Simulation summary

r2SCAN+rVV10 gives BaAuSb (barium gold antimonide) [P63/mmc] a dNN(Au–Sb) of 2.76 Å and a dNN(Ba–Au) of 3.61 Å.
DFT-r2SCAN gives CsKPdH4 [I-4m2] a dNN(Pd–H) of 1.65 Å, a dNN(Cs–H) of 3.04 Å and a dNN(K–H) of 3.04 Å.
r2SCAN+rVV10 gives HgIn2ThI6 (mercury indium thorium iodide) [R3] a dNN(Th–I) of 3.06 Å, a dNN(Hg–In) of 3.34 Å and a dNN(In–I) of 3.34 Å.
r2SCAN+rVV10 gives La4PdTe3 (lanthanum palladium telluride) [Cmmm] a dNN(La–Pd) of 3.00 Å and a dNN(La–Te) of 3.18 Å.